(2×1)-reconstructed Si(100) surface with each dimer atom capped by one H, surface Si atom (bonded to 2 Si, and to 2 F of the adsorbate; 1.1 Å above the adsorbate-free surface's top heavy atom) beside reacted SF4 (split into F2S (on Si) and 2 × F (on Si)), at a coverage of 0.85/nm²
functional: r2SCAN on r2SCAN+rVV10 geometries
remark: other products may be lower
ground-state QTAIM charge of Si: 1.54 e
q_Bader(Si) with the core hole (hole charge included): 0.99 e

α-cristobalite SiO₂(101) slab with single (Q3) silanols at a coverage of 4.9 nm⁻², Si atom (in C5H15N2Si; bonded to 2 N and C, and to O of the surface) of the adsorbed product of the step O-H* + SiMe2(NMe2)2 → O-SiMe(NMe2)2* + CH4, at a coverage of 0.61/nm²
functional: r2SCAN on r2SCAN+rVV10 geometries
remark: the product may have lower forms
ground-state QTAIM charge of Si: 3.04 e
q_Bader(Si) with the core hole (hole charge included): 2.84 e
number of electrons gained by the adsorbate on core-hole formation from Bader analysis, which overestimates the charge transfer: 0.20